First-principles data

DFT (r2SCAN) gives monoclinic Rb<sub>2</sub>BiSbO<sub>4</sub> (C2, No. 5) an ε(0) of 10.6.
MS0 predicts that triclinic K<sub>2</sub>I<sub>3</sub>Cl (P-1, No. 2) (remark: doubtful: it includes the strain energy of another functional's geometry) has an E<sub>form</sub> of -1.25 eV atom⁻¹.
DFT (PBEsol) gives hexagonal BaNi<sub>3</sub>Cu<sub>2</sub> (P6/mmm, No. 191) a softest optical mode frequency at q = 0 (negative if unstable) of 62.03 cm-1, a phonon-limited in-plane resistivity ρ<sub>ab</sub> at room temperature of 25.09 μΩ cm, a phonon resistivity ρ<sub>ph</sub> parallel to c at room temperature of 18.60 μΩ cm, an electron-phonon coupling strength λ of 0.130 and an electron mean free path at room temperature of 10.72 nm.
DD-r2SCANH predicts that rhombohedral RbInC<sub>2</sub>O<sub>6</sub> (R-3, No. 148) has a computed energy band gap of 7.90 eV.